With r²SCAN, we obtain for monoclinic titanium monoxide (remark: the magnetic order is undecided) a magnetic moment of 0.00 μB per atom.

With r²SCAN, we obtain for Pt3CuGa8 (space group Pm-3m) a magnetic moment of 0.00 μB per atom.

Calculations on AgHg2InTe4 (space group I-42m) with r2SCAN+rVV10 yield a magnetic moment of 0.00 μB per atom.

Calculations on sodium trifluoroberyllate (space group P21) with r²SCAN yield a magnetic moment of 0.00 μB per atom.

With r²SCAN, we obtain for RhSe (space group P63/mmc) a magnetic moment of 0.00 μB per atom.

With r²SCAN, we obtain for Re6CoGe (space group P-6m2) a magnetic moment of 0.00 μB per atom.

Calculations on Ca3Sb5AsO18 (space group P321) with r²SCAN yield a magnetic moment of 0.00 μB per atom.

Calculations on Ca2C2NCl (space group P21/m) with r²SCAN yield a magnetic moment of 0.00 μB per atom.

Calculations on NaBe2P2 (space group P-3m1) with r²SCAN yield a magnetic moment of 0.00 μB per atom.

With r²SCAN, we obtain for double perovskite Sr2InSbO6 a magnetic moment of 0.00 μB per atom.

With r²SCAN, we obtain for LiMoS2 (space group P-1) a magnetic moment of 0.00 μB per atom.

With r²SCAN, we obtain for Li2Pd2H (space group P4/mmm) a magnetic moment of 0.00 μB per atom.

Calculations on wurtzite MgS (space group P63mc) with r2SCAN+rVV10 yield a magnetic moment of 0.00 μB per atom.

Calculations on Na3AuN4 (space group P4/mmm) with r²SCAN yield a magnetic moment of 0.00 μB per atom.

With r²SCAN, we obtain for Ba2ZnP2 (space group Ibam) a magnetic moment of 0.00 μB per atom.

With r²SCAN, we obtain for Hg2MoO4·H2O (space group P21) a magnetic moment of 0.00 μB per atom.

With r²SCAN, we obtain for Sc2Mg3Ru (space group P4/mmm) a magnetic moment of 0.00 μB per atom.

Calculations on SnTaNF4 (space group P4) with r²SCAN yield a magnetic moment of 0.00 μB per atom.

Calculations on Na4PtAu (space group I422) with GGA-PBEsol yield a magnetic moment of 0.00 μB per atom.

With r2SCAN+rVV10, we obtain for LiCuZrS3 (space group P21/m) a magnetic moment of 0.00 μB per atom.

With r²SCAN, we obtain for ThCr2Si2-type BaRu2As2 a magnetic moment of 0.00 μB per atom.

With r²SCAN, we obtain for Pd4In2S (space group P4/mmm) a magnetic moment of 0.00 μB per atom.

With r2SCAN+D4, we obtain for Cd(NH3)2Br2 (space group C2/m) a magnetic moment of 0.00 μB per atom.

With r²SCAN, we obtain for NaCu2S2 (space group P-3m1) a magnetic moment of 0.00 μB per atom.